DFT results

Y<sub>4</sub>Sb<sub>2</sub>Te in No. 122 by r²SCAN+rVV10 → shortest Y–Sb bond length 3.05 angstrom, shortest Y–Te bond length 3.07 angstrom
Cs<sub>2</sub>TlBaBr<sub>5</sub> in No. 36 by r²SCAN+rVV10 → shortest Tl–Br bond length 3.09 angstrom, shortest Ba–Br bond length 3.12 angstrom, shortest Cs–Br bond length 3.53 angstrom
Sc2Ni3Ge4 in Cmce by r²SCAN → shortest Ni–Ge bond length 2.36 angstrom, shortest Sc–Ge bond length 2.84 angstrom
WRu<sub>3</sub> in No. 194 by r²SCAN → shortest W–Ru bond length 2.68 angstrom
Cu6CoF12 in P-1 by r²SCAN+U → shortest Cu–F bond length 1.90 angstrom, shortest Co–F bond length 1.99 angstrom
W<sub>2</sub>RhPt in No. 65 by r²SCAN → shortest Rh–Pt bond length 2.72 angstrom, W–W nearest-neighbor distance 2.72 angstrom
La<sub>2</sub>Ru<sub>2</sub>Sn<sub>2</sub>C in No. 12 by r²SCAN → shortest Ru–C bond length 1.86 angstrom, shortest Ru–Sn bond length 2.65 angstrom, shortest La–C bond length 2.84 angstrom
CsRb2U2O7 in Cmcm by r²SCAN+U → shortest U–O bond length 1.92 angstrom, shortest Rb–O bond length 2.86 angstrom, shortest Cs–O bond length 3.09 angstrom
PaRu<sub>3</sub> in No. 221 by r²SCAN → shortest Pa–Ru bond length 2.84 angstrom
Sr<sub>2</sub>Ni<sub>5</sub>Cu<sub>5</sub> in No. 47 by r²SCAN → Ni–Ni nearest-neighbor distance 2.39 angstrom, shortest Ni–Cu bond length 2.43 angstrom, shortest Sr–Ni bond length 2.91 angstrom
Cs<sub>3</sub>TlCo<sub>2</sub>F<sub>8</sub> in No. 164 by r²SCAN+U → shortest Co–F bond length 1.88 angstrom, shortest Tl–F bond length 2.66 angstrom, shortest Cs–F bond length 2.76 angstrom
Cs<sub>2</sub>Zn<sub>3</sub>NpF<sub>12</sub> in No. 166 by r²SCAN → shortest Zn–F bond length 1.97 angstrom, shortest Np–F bond length 2.18 angstrom, shortest Cs–F bond length 3.19 angstrom
Sr<sub>2</sub>Ni<sub>2</sub>Zn<sub>15</sub> in No. 166 by r²SCAN → Zn–Zn nearest-neighbor distance 2.50 angstrom, Ni–Ni nearest-neighbor distance 2.53 angstrom, shortest Sr–Ni bond length 3.16 angstrom
Ba<sub>12</sub>Pd<sub>5</sub>Au in No. 12 by r²SCAN+rVV10 → shortest Ba–Pd bond length 3.14 angstrom, shortest Ba–Au bond length 3.23 angstrom
BaMg<sub>3</sub>GeN<sub>4</sub> in No. 8 by r²SCAN → shortest Ge–N bond length 1.83 angstrom, shortest Mg–N bond length 2.04 angstrom, shortest Ba–N bond length 2.80 angstrom
CeV<sub>2</sub>O<sub>5</sub> in No. 63 by r²SCAN+U → shortest V–O bond length 1.88 angstrom, shortest Ce–O bond length 2.39 angstrom